compound, symmetry, case, theory, remark, ω_max(Γ) [1/cm]
orthorhombic InGa₂Al₃As₆, Pmm2, -, PBEsol, without LO-TO splitting, 367
MgCdZn2Se2S2, C2, -0.75% biaxial strain in the (001) plane, HSE06, without LO-TO splitting, 356
monoclinic Nb₆C₂ON₃, Cm, +2.4% biaxial strain in the (001) plane, SevenNet-l3i5 (machine-learned potential), without LO-TO splitting, 663
trigonal KLiHgF₆, P312, -, PET-MAD-S 1.6 (machine-learned potential), without LO-TO splitting, 467
rhombohedral Ta₂W₅, R3̄m, -, r2SCAN, without LO-TO splitting, 206
tetragonal CaPbCl₄, P4/mmm, -, LDA, without LO-TO splitting, 229
SrCaYAgSe4, P2/m, +0.8% biaxial strain in the (001) plane, PBEsol, without LO-TO splitting, 226
cubic ordered Ca₃In₀.₅Ga₀.₅O, Fm3̄m, -, r2SCAN, without LO-TO splitting, 336
orthorhombic RbKGaF₅, Pmmm, -, PET-MAD-S 1.6 (machine-learned potential), without LO-TO splitting, 524
tetragonal Ba₃HgN₂O, P4/mmm, -, r2SCAN, without LO-TO splitting, 573
orthorhombic SrYZn₄, Immm, -, HISS, without LO-TO splitting, 178
Rh2Pt, Immm, -, HISS, without LO-TO splitting, 187